SiH3(NMe2) adsorbed on bare monoclinic WO3(001) (coverage 0.92 per nm², intact) was studied in r²SCAN+rVV10 (remark: at best metastable, as a reacted form is lower in r2SCAN+rVV10), where its shortest N_ads–W_surf bond distance equals 2.55 Å, its largest Δr(Si–N) upon adsorption equals 0.067 Å, its largest Δr(C–N) upon adsorption equals 0.041 Å and its largest Δr(Si–H) upon adsorption equals -0.010 Å.